Calculated properties

Compound; Symmetry; Functional; Result
Pb2YSbO6; C2/c; a photodiode's simulation (drift-diffusion, with HSE06's gap and carriers and r2SCAN+rVV10's spectrum); bandwidth-efficiency product 0.00 GHz
Sr(NO3)2 (strontium dinitrate); Pa-3; a photodiode's simulation (drift-diffusion, with HSE06's gap and AMSET on r2SCAN's bands); "bandwidth-efficiency product 0.00 GHz; quantum efficiency at 248 nm 0.00 %"
Al2SiTe; I-42d; a photodiode's simulation (drift-diffusion, with HSE06's gap and carriers and r2SCAN's spectrum); bandwidth-efficiency product 0.00 GHz
YAlO3 (yttrium monoaluminate); Pnma; a photodiode's simulation (drift-diffusion, with HSE06's gap and AMSET on r2SCAN's bands); "bandwidth-efficiency product 0.00 GHz; quantum efficiency at 213 nm 0.00 %"
Tl2CeAg2S4; C2/m; a photodiode's simulation (drift-diffusion, with HSE06's gap and carriers and r2SCAN's spectrum); "bandwidth-efficiency product 0.00 GHz; quantum efficiency at 850 nm 0.00 %"
RhAsS; P213; a photodiode's simulation (drift-diffusion, with HSE06's gap and AMSET on r2SCAN's bands); "bandwidth-efficiency product 0.00 GHz; quantum efficiency at 670 nm 0.00 %"
Ag2WSe4; I-42m; a photodiode's simulation (drift-diffusion, with HSE06's gap and carriers and r2SCAN+rVV10's spectrum); bandwidth-efficiency product 0.00 GHz
ZnIn2TeSe3; P2/m; a photodiode's simulation (drift-diffusion, with HSE06's gap and carriers and r2SCAN+rVV10's spectrum); "bandwidth-efficiency product 0.00 GHz; quantum efficiency at 980 nm 0.00 %"
ordered Mg0.6Hg0.4Se; I-4m2; a photodiode's simulation (drift-diffusion, with HSE06's gap and carriers and r2SCAN+rVV10's spectrum); "bandwidth-efficiency product 0.00 GHz; quantum efficiency at 940 nm 0.00 %"
TlLaS2; R-3m; a photodiode's simulation (drift-diffusion, with HSE06's gap and AMSET on r2SCAN's bands); "bandwidth-efficiency product 0.00 GHz; quantum efficiency at 530 nm 0.00 %"
PtTeCl2; P-1; a photodiode's simulation (drift-diffusion, with HSE06's gap and carriers and r2SCAN+rVV10's spectrum); bandwidth-efficiency product 0.00 GHz